Computed values

| crystal | method | work of separation [J/m²] | shortest distance across [Å] | interface dipole [eV] |
|---|---|---|---|---|
| Fm-3m NaCl(110) on Pbcn CaNb2O6(100) | r2SCAN+rVV10 | 1.01 | 2.17 | 3.38 |